solid Nb(NtBu)(NMe2)3, molecular crystal, space group R-3, 2 formula units per primitive cell, an ordered model of a disordered crystal / rev-vdW-DF2 / mean Nb-N bond length 1.957 Å / minimum intermolecular C–H distance 2.98 Å / shortest H···H contact between neighboring molecules 2.41 Å / minimum intermolecular N–H distance 2.89 Å